{"formula": "P21/c Hf0.5Zr0.5O2 with 3.12% of the cations replaced by Co, charge-balanced by O vacancies at 1.56% site concentration", "case": "no applied stress, one SQS realization with cell contents Zr16Hf15CoO63", "xc": "r²SCAN", "remark": "not checked against measurements", "energy relative to the polar Pca21 phase [meV per formula unit]": -55.5}
{"formula": "5-layer stack of WS2 in AbA BcB CbC BcB AbA stacking", "case": "registry given bottom first, anions in caps", "xc": "rev-vdW-DF2", "remark": "not checked against measurements", "valence band maximum relative to the vacuum above [eV]": -5.313, "conduction band minimum relative to the vacuum above [eV]": -4.245}
{"formula": "InGaZnO4", "sg": "No. 10", "case": "nitrogen interstitial defect (N_{i}), Ga and Zn ordered in rows, charge +3, C1 symmetry, local vibrational mode: the highest of 3 found about its light atoms, mainly a stretch of O-N", "xc": "r²SCAN", "remark": "its lab check passed, but had no case like this; further local modes may be missing", "harmonic wavenumber [cm-1]": 1321, "harmonic wavenumber (¹⁵N in place of ¹⁴N at the defect's N) [cm-1]": 1295, "harmonic wavenumber (¹⁸O in place of ¹⁶O at an O 1.25 Å from the defect's N) [cm-1]": 1293}
{"formula": "cod adsorbed on Rh(111)", "case": "cod: 1,5-cyclooctadiene", "xc": "optB88-vdW//rev-vdW-DF2", "remark": "the same calculation in rev-vdW-DF2 missed its lab check on binding energies", "harmonic free energy of adsorption at 10 Pa (200 °C) [eV]": -0.58, "harmonic free energy of adsorption at 10 Pa (300 °C) [eV]": -0.28, "harmonic free energy of adsorption at 10 Pa (400 °C) [eV]": 0.01}
{"formula": "Cl segregant at the Ta-terminated Rh(111)/WC-type TaN(0001) coincidence interface", "case": "area per solute 1.00 nm², supercell with 16:13 surface cells, rotation angle 13.9°, in-plane strains in TaN of 1.5% and 1.5%", "xc": "r²SCAN", "remark": "this method missed its lab check; an idealized interface, with no sites tried inside the TaN; the host has moments that may be an artifact; the conductor would break within itself first", "Rice-Wang change in the work of separation per solute atom (negative if embrittling) (solute on the Rh fracture surface) [eV]": -4.32, "change in the work of separation per area (solute on the Rh fracture surface) [J/m²]": -0.69}
{"formula": "a free-standing (100) film of 8 cation layers cut from tetragonal (P42/nmc) ZrO2", "case": "indexed on a 3.6 × 3.6 × 5.2 Å cell, with 3 NH3 taken up on each face per 37 Å² cell", "xc": "one-shot HSE06 on r2SCAN+rVV10 orbitals and geometries", "remark": "not checked against measurements", "surface energy (mean of both faces, relative to the crystal and free NH3 at 0 K) [J/m2]": 0.4, "energy relative to the bulk monoclinic (P21/c) phase and free NH3 at 0 K [meV per cation]": 208.3, "energy of the crystal that it was cut from relative to the bulk monoclinic (P21/c) phase [meV per cation]": 96.6}
{"formula": "a-HfO2 with 6.7 F/nm²", "case": "reaction HfBr2* + F* + SiBr4(g) → HfBr3* + SiFBr3(g) at a top Hf atom (originally bonded to 5 F and 1 O), cell area 1.19 nm²", "xc": "rev-vdW-DF2//r2SCAN+rVV10", "remark": "not checked against measurements; a state may be metastable; one patch of a glass that a learned potential made; the surface is metastable, as it has a lower form", "reaction energy of the ligand's uptake [eV]": -0.20}
{"formula": "the 180° domain wall on (21-30) in wurtzite AlN", "case": "an IDB* with a kink every 2½ cells, whose step moves those kinks, at +2% biaxial strain across the polar axis", "xc": "r2SCAN+rVV10", "remark": "not checked against measurements; small changes of the gap are unreliable", "theoretical band gap (of a single domain, on the supercell's k-mesh) [eV]": 4.5, "theoretical band gap (with the walls, on the supercell's k-mesh) [eV]": 4.4, "valence band edge relative to a single domain's [eV]": 0.08, "conduction band edge relative to a single domain's [eV]": -0.03}
{"formula": "SiBr adsorbed on C49 TiSi2(021) with Si termination (a < c < b setting)", "xc": "rev-vdW-DF2", "net Bader charge on the adsorbate [e]": -0.28, "work function change on adsorption (one adsorbate per 1.36 nm²) [eV]": 0.04, "highest harmonic wavenumber of the adsorbate [cm-1]": 417}
{"formula": "reaction Si3H8* → SiH3SiH2* + SiH3* on Si-terminated tetragonal MoSi2(112) precovered with 12.1 O per nm²", "case": "A = 1.24 nm²", "xc": "harmonic transition-state theory on RPBE//rev-vdW-DF2", "remark": "the surface itself rearranges; the layer has a lower arrangement that the search missed; may include a further rebuilding of the surface; a lower path, on which other bonds change too, may exist; only an estimate, as no saddle converged; the reactant is unbound in this method, so this means little", "log10 of the forward rate constant in s⁻¹ (200 °C)": -3.3, "log10 of the forward rate constant in s⁻¹ (300 °C)": -0.6, "log10 of the forward rate constant in s⁻¹ (400 °C)": 1.3}
{"formula": "gaseous Zn(C2H5)Cl", "case": "10 Pa in 100 Pa of N2", "xc": "unimolecular rate theory on CCSD(T)//PBE0-D3(BJ)", "remark": "the same calculation in ωB97M-V missed its lab check on main-group rates", "log10 of the total one-step unimolecular decomposition rate in s⁻¹ (100 °C)": -17.8, "log10 of the total one-step unimolecular decomposition rate in s⁻¹ (200 °C)": -11.3, "log10 of the total one-step unimolecular decomposition rate in s⁻¹ (300 °C)": -7.0, "log10 of the total one-step unimolecular decomposition rate in s⁻¹ (400 °C)": -4.0, "temperature at which the total one-step unimolecular decomposition rate reaches 0.01 s⁻¹ [°C]": 490}
{"formula": "bare Cu(111)", "case": "trichloro(cyclopentadienyl)hafnium adsorbed, 0.88 nm² cell", "xc": "transition-state theory on rev-vdW-DF2//r2SCAN+rVV10", "remark": "this method missed its lab check on desorption", "Arrhenius activation energy of molecular desorption (250 °C) [eV]": 0.56, "log10 of the rate constant of molecular desorption in s⁻¹ (150 °C)": 11.0, "log10 of the rate constant of molecular desorption in s⁻¹ (250 °C)": 12.3}
{"formula": "a C dangling bond (backed by three Si) near the interface of Al2O3 on 4H-SiC(0001)", "case": "0.9 Å into the 4H-SiC from interface 2, the C face, (000-1), of 4H-SiC against Al2O3, total charge +1, reaction: among the atoms of C-H + H in a bond of the channel, a step that breaks C-Si, C-H and Al-H and forms C-H and C-Al", "xc": "r²SCAN", "remark": "one path at one site in one model; the products have a lower arrangement; the same calculation in HSE06 missed its lab check", "energy of the final state relative to the neutral dangling bond alone, H2 in the gas and a hole at the valence edge of 4H-SiC [eV]": -1.01}
{"formula": "mono-Cl-terminated Ge(100)-(2×1) (one Cl bonded to each dimer atom)", "case": "etch step (*Ge)GeCl3 + Cl(g) → *Ge• + GeCl4(g) (Cl• breaking the last Ge-Ge back bond; once the site has reacted with 2 Cl2), cell area 1.28 nm²", "xc": "HSE06-D3(BJ)//r2SCAN+rVV10 with a ωB97M-V cluster correction", "remark": "r2SCAN+rVV10 missed its lab check on barriers; includes the strain of a crowded layer; semilocal DFT tends to lower or remove radicals' barriers; without the halogen atom's spin-orbit coupling", "transition-state energy (relative to the separated reactants) [eV]": 0.27}
{"formula": "indium gallium oxide (amorphous, 1 In per 5 Ga)", "case": "Ga atom (bonded to 4 O at 1.83 to 1.93 Å), sample 2, generated by quenching, no defect introduced", "xc": "r²SCAN", "remark": "such values missed their lab check; a learned potential made the glass", "quadrupole coupling C_Q of ⁷¹Ga [MHz]": 13.7, "field-gradient asymmetry η": 0.24}
{"formula": "regular Al-Sn bond near the interface of amorphous Al2O3 on SnO(001)", "case": "0.7 Å into the SnO from interface 1, total charge 0, reaction: Al-Sn + H2O → Al-OH + H-Sn", "xc": "r2SCAN+rVV10 + transition-state theory with a kT/h prefactor", "remark": "one path at one site in one model; an end point may not be fully relaxed; the reactants have a lower arrangement; not checked against measurements", "log10 of the zero-point-corrected forward rate per second (at 125 °C)": -10.1, "log10 of the zero-point-corrected forward rate per second (at 400 °C)": -0.5}
{"formula": "C substituting for Si at the Σ9 (221)[1-10] symmetric tilt grain boundary in fluorite CoSi2", "case": "one solute atom per 1.27 nm²", "xc": "PBEsol", "remark": "not checked against measurements", "Rice-Wang change in the work of separation per solute atom (negative if embrittling) (solute left where the cleavage finds it) [eV]": 0.25}
{"formula": "clean TiN(100)", "case": "reaction MoO2Cl2 → MoO2Cl* + Cl* at a full inhibitor layer of diethyl sulfide (bound by Et2S → C2H5S* + C2H5*; 2.2 per nm²), supercell area of 1.78 nm²", "xc": "optB88-vdW//r2SCAN+rVV10", "remark": "not checked against measurements", "reaction energy (from the separated reactants to the adsorbed products) [eV]": -2.93}
{"formula": "bare Mo(110)", "case": "(dimethylamino)trimethylsilane adsorbed, 1.12 nm² cell", "xc": "r2SCAN+rVV10", "change in the cell's dipole moment on adsorption (positive if its positive end points outward) [e Å]": 0.87, "change in work function on adsorption [eV]": -1.43, "zero-point correction to the adsorption energy [eV]": -0.02, "harmonic entropy of adsorption (250 °C, 1 bar) [J/(mol K)]": -201}
{"formula": "gas-phase dissociative ionization e⁻ + As(OMe) → As + OCH3⁺ (rearranged) + 2 e⁻", "xc": "CCSD(T)//ωB97X-D3(BJ)", "remark": "not checked against measurements", "thermochemical threshold energy at 0 K [eV]": 9.79}
{"formula": "Au", "sg": "No. 225", "case": "freestanding 0.87-nm-diameter nanowire oriented along the [100] direction, 14 atoms in one repeat length", "xc": "PBEsol on rescaled r2SCAN geometries", "remark": "partly reconstructed from the ideal cut", "density of states at the Fermi level [states/(eV atom)]": 0.376}
{"formula": "ligand exchange reaction [Ga(H2O)6]³⁺ + CHN4⁻ → [Ga(CHN4)(H2O)5]²⁺ + H2O in water", "case": "ligand, in any protonation state: tetrazolate", "xc": "PBE0-D3(BJ)/SMD//B3LYP-D4 with 12 explicit outer waters", "remark": "the same calculation in ωB97M-V/SMD missed its lab check; the method's mean absolute error on like measurements is 2.2 log units", "log10 of the binding constant at 25 °C": 3.8}
{"formula": "isolated Si⁰–Kr⁰ atom pair", "case": "lowest-lying state found, classical elastic scattering, repulsive part of the interaction, vs. relative kinetic energy", "xc": "scalar-relativistic CCSD(T)", "remark": "not checked against measurements", "momentum-transfer cross section (at 100 eV) [Å²]": 3.93, "momentum-transfer cross section (at 300 eV) [Å²]": 2.16, "momentum-transfer cross section (at 1000 eV) [Å²]": 1.04, "momentum-transfer cross section (at 3000 eV) [Å²]": 0.481}
{"formula": "gaseous ReCl4", "case": "name: rhenium tetrachloride", "xc": "ωB97M-V//ωB97X-D3(BJ)", "remark": "not checked against measurements", "vertical ionization energy [eV]": 8.94, "adiabatic ionization energy [eV]": 8.37, "vertical electron affinity [eV]": 2.75, "adiabatic electron affinity [eV]": 3.66, "anion vertical detachment energy [eV]": 4.55}
{"formula": "Cl2 adsorbed on W(110)-(2×1)-O with 0.5 ML O in threefold hollows", "case": "coverage 0.88 per nm², reacted: split into 2 × Cl (on W), 1 Cl-Cl bond opened", "xc": "RPBE", "remark": "not checked against measurements", "reactive adsorption energy from the gas (negative if exothermic) [eV]": -3.92}
{"formula": "an isolated pair of neutral Ga and Sb atoms", "case": "lowest electronic state found, relative to the separate atoms", "xc": "scalar-relativistic MP2", "remark": "not checked against measurements", "interaction energy (1.4 Å apart) [eV]": 26.95, "interaction energy (1.5 Å apart) [eV]": 17.02, "interaction energy (1.6 Å apart) [eV]": 10.47, "interaction energy (1.8 Å apart) [eV]": 3.247, "interaction energy (2 Å apart) [eV]": 0.225, "interaction energy (2.2 Å apart) [eV]": -0.845}
{"formula": "adsorbate-free Ru(0001)", "case": "band of the B-F stretch of F bonded to B and Ru (one mode per cell) at the reacting site before the step F* + BF2* → BF3 (earlier: BF3 dissociates at its bond to F), simulation cell of 1.0 nm²", "xc": "r2SCAN+rVV10", "mean length of the stretching bonds [Å]": 1.381, "Cartesian force constant between the bond's two atoms (along the bond) [eV/Å²]": 21.1, "share of the named motion in the band [%]": 75}
{"formula": "bilayer of PtSSe (S-Pt-Se from the bottom) on H-MoTe2 in AbA BaC stacking", "case": "stacking listed bottom to top, anions in uppercase, layers strained to a common in-plane lattice constant", "xc": "r2SCAN+rVV10", "remark": "not checked against measurements", "interlayer spacing between the facing atomic planes [Å]": 3.234, "electrostatic potential step (vacuum above minus below) [mV]": 424.3, "interlayer shear mode of rigid layers [cm-1]": 15.2, "interlayer breathing mode of rigid layers [cm-1]": 26.9, "electron transfer from the lower layer to the upper [×10¹² cm⁻²]": 9.47}
{"formula": "gaseous Ir(hfac)(C2H4)", "case": "name: (ethylene)(hexafluoroacetylacetonato)iridium", "xc": "binary-encounter-Bethe (BEB) theory on Hartree-Fock orbitals with an ωB97M-V threshold", "remark": "not checked against measurements; Hartree-Fock's electronic state may differ from DFT's", "total electron-impact ionization cross section at 50 eV [Å²]": 22.2, "total electron-impact ionization cross section at 70 eV [Å²]": 25.1, "total electron-impact ionization cross section at 100 eV [Å²]": 26.0, "total electron-impact ionization cross section at 200 eV [Å²]": 22.6, "total electron-impact ionization cross section at 500 eV [Å²]": 14.3, "total electron-impact ionization cross section at 1000 eV [Å²]": 8.99}
{"formula": "(0001)-oriented crystalline SiO2 (α-quartz) with 9.7 geminal surface hydroxyls per nm²", "case": "surface O atom (bonded to H and Si, and to Hf of the adsorbate; donating an H bond to O; 0.1 Å above the adsorbate-free surface's top heavy atom; one of 2 alike) beside intact adsorbed HfCl4, surface coverage 0.70 nm⁻²", "xc": "r2SCAN+rVV10", "bond length O-H [Å]": 0.99, "bond length O-Si [Å]": 1.68, "bond length O-Hf (to the adsorbate) [Å]": 2.29, "hydrogen-bond length from H to its acceptor (donated to O) [Å]": 1.94}
{"formula": "ethanol/Ir(111) adsorption system with a clean substrate surface", "case": "associative (non-dissociative) adsorption at 0.98 nm⁻²", "xc": "r2SCAN+rVV10", "deformation energy of the surface [eV]": 0.04, "deformation energy of the adsorbate [eV]": 0.04, "interaction energy of the deformed adsorbate and surface [eV]": -1.02, "nonlocal dispersion term of the adsorption energy [eV]": -0.36}
{"formula": "fourth intermediate in the aqueous cleavage of the Si-N bond of Si(NH2)2F-NHSiH3 (a cluster model of silicon nitride) by H3PO4", "case": "1 further explicit water, etchant at 1 mol/L, associative path; at this point: adduct", "xc": "B3LYP-D4/C-PCM", "Si-N distance (bond to the leaving group) [Å]": 1.825}